First-principles data

Calculations on Au4Sr3Zn2 in C2/m, monoclinic with DFT-r2SCAN yield a CIELAB lightness of 79, a CIE a* of 1, a yellowness (b*) of 0.00 and a CIE 1976 a,b chroma of 1. With DFT-r2SCAN, we obtain for GePtSi in P2_1/c, monoclinic a CIELAB lightness of 72, a CIE a* of 4, a yellowness (b*) of 2 and a CIE 1976 a,b chroma of 5. With DFT-r2SCAN, we obtain for Au2Cu8Si in C2/m, monoclinic a CIELAB lightness of 84, a CIE a* of 4, a yellowness (b*) of 9 and a CIE 1976 a,b chroma of 9. Calculations on GaIn2Ir2NiTi3 in Amm2, orthorhombic with DFT-r2SCAN yield a CIELAB lightness of 79, a CIE a* of 1, a yellowness (b*) of 1 and a CIE 1976 a,b chroma of 1. With DFT-r2SCAN, we obtain for B2Ni7Sr3 in R-3m, rhombohedral a CIELAB lightness of 77, a CIE a* of 0.00, a yellowness (b*) of 7 and a CIE 1976 a,b chroma of 7. With DFT-r2SCAN, we obtain for CSi2SrW2 in P4/mmm, tetragonal a CIELAB lightness of 77, a CIE a* of -2, a yellowness (b*) of 5 and a CIE 1976 a,b chroma of 5. With DFT-r2SCAN, we obtain for CaGe2Pd5Sr in P4/mmm, tetragonal a CIELAB lightness of 79, a CIE a* of 0.00, a yellowness (b*) of 1 and a CIE 1976 a,b chroma of 1. With DFT-r2SCAN, we obtain for Sc4PdCu2Ag in R-3m a CIELAB lightness of 68, a CIE a* of 11, a yellowness (b*) of 15 and a CIE 1976 a,b chroma of 18. With DFT-r2SCAN, we obtain for Ca2Ga6Rh in C2/m, monoclinic a CIELAB lightness of 83, a CIE a* of 0.00, a yellowness (b*) of 3 and a CIE 1976 a,b chroma of 3. With DFT-r2SCAN, we obtain for AuV6 in R-3, rhombohedral a CIELAB lightness of 80, a CIE a* of 0.00, a yellowness (b*) of 1 and a CIE 1976 a,b chroma of 1. Calculations on Al9BaNi2 in P6/mmm, hexagonal with DFT-r2SCAN yield a CIELAB lightness of 84, a CIE a* of 0.00, a yellowness (b*) of 1 and a CIE 1976 a,b chroma of 1. Calculations on AgPtSc2 in P4/mmm, tetragonal with DFT-r2SCAN yield a CIELAB lightness of 70, a CIE a* of 7, a yellowness (b*) of 24 and a CIE 1976 a,b chroma of 25.